Computed values

α-quartz SiO$_2$, O vacancy defect neighboring Sn incorporated on the Si sublattice, net magnetization 0 μB (q = +2), 1 μB (q = +1); HSE06 (remark: it has rearranged away from the named sites; one charge is never the lowest (negative U); an unsure charge correction; one vibration describes it poorly; such values missed their lab check); Huang–Rhys factor S for relaxation in charge state +2 from the geometry of charge state +1 84; effective phonon frequency ħΩ for charge state +2 in the +2/+1 configuration coordinate diagram 20 meV; Huang–Rhys factor S for relaxation in charge state +1 from the geometry of charge state +2 120; effective phonon frequency ħΩ for charge state +1 in the +2/+1 configuration coordinate diagram 22 meV
monoclinic HfO$_2$ (P2$_1$/c), Rh incorporated on the Hf sublattice, N↑ − N↓ equivalent to 1 μB at q = -2 and 0 μB at q = -3, higher-lying local minimum at q = -3; HISS (remark: a lower electronic state was found; one vibration describes it poorly; such values missed their lab check); Huang–Rhys factor S for relaxation in charge state -2 from the geometry of charge state -3 97; effective phonon frequency ħΩ for charge state -2 in the -2/-3 configuration coordinate diagram 21 meV; Huang–Rhys factor S for relaxation in charge state -3 from the geometry of charge state -2 58; effective phonon frequency ħΩ for charge state -3 in the -2/-3 configuration coordinate diagram 26 meV